Calculated properties

* oxygen vacancy near the interface of (110)-oriented GaAs with HfO₂, a-HfO₂, 2.0 Å from interface 1 = upper GaAs(110) surface in contact with HfO₂, 3×Hf coordination: DFT-HSE06 (remark: one site in one model; a lower structure may be missing; this method missed its lab check) vertical level above valence band of GaAs (charge +2 to +1) 1.22 eV, relaxation energy after the vertical transition (charge +2 to +1) 0.96 eV, vertical level above valence band of GaAs (charge +1 to +2) -0.42 eV, relaxation energy after the vertical transition (charge +1 to +2) 0.69 eV, mass-weighted displacement ΔQ between the charge states (+2/+1) 5.7 amu^½ Å